DFT results

formula  space group  case  method  remark  result
Ca2 Ge3 Mn4 Pb1  Amm2  -  DFT-r2SCAN  doubtful  softest optical mode frequency at q = 0 (negative if unstable) 60.77 cm-1
Ge2 Mg1 Pt1 Sr1  I-4m2  +0.75% isotropic strain within the (001) plane  DFT-HSE06  -  softest optical mode frequency at q = 0 (negative if unstable) 71.14 cm-1
Au1 C2 Ti4 Zn1  P-6m2  -  DFT-PBEsol  -  softest optical mode frequency at q = 0 (negative if unstable) 59.61 cm-1; phonon-limited in-plane resistivity ρ<sub>ab</sub> at 300 K 34.67 uOhm cm; c-axis resistivity due to electron-phonon scattering at 300 K 111.7 uOhm cm; λ<sub>e</sub>-ph 0.471; conduction-electron mean free path at 300 K 3.958 nm
Co1 K1 O2  P4/nmm  biaxially strained by +2% in the (001) plane, cell otherwise fixed  DFT-r2SCAN  not the ground state  softest optical mode frequency at q = 0 (negative if unstable) 98.74 cm-1